Simulation summary

1. (1̄11)-oriented monoclinic ZrO₂ after surface hydroxylation (4.5 × 10¹⁴ OH/cm² in bridging sites), C atom (bonded to 3 H and N; one of 2 alike) of intact adsorbed HNMe2, 0.75 nm⁻² coverage: r2SCAN+rVV10 min. C-H bond distance 1.09 Å, distance from C to its farthest bonded H neighbor 1.10 Å, d(C–N) 1.47 Å, height relative to the topmost heavy atom of the surface before adsorption 1.5 Å